Calculated properties

H interstitial at the SiO$_2$/Si$_{0.5}$Ge$_{0.5}$(001) interface (Si$_{0.5}$Ge$_{0.5}$ strained to Si), 0.9 Å from interface 2 in a-SiO$_2$, bonded to 1 O for q = +1 and to 1 Si for q = -1
functional: HSE06 hybrid DFT
remark: one site in one model; its rebonding leaves an atom further out short of a bond; this method missed its lab check; includes rebonding
vertical level above valence band of Si0.5Ge0.5 (charge 0 to +1): -0.14 eV
relaxation energy after the vertical transition (charge 0 to +1): 0.44 eV
mass-weighted displacement ΔQ between the charge states (+1/0): 7.7 amu^½ Å